Compound & Space group & Method & Remark & Ta2Nb2Mn–Ta2Nb2Fe mixing energy (I4/mmm endmembers as reference) [meV per atom] \\
\hline
orthorhombic FeMnNb4Ta4 & Cmmm, orthorhombic & DFT-LDA & doubtful: it includes the strain energy of another functional's geometry & -7.379 \\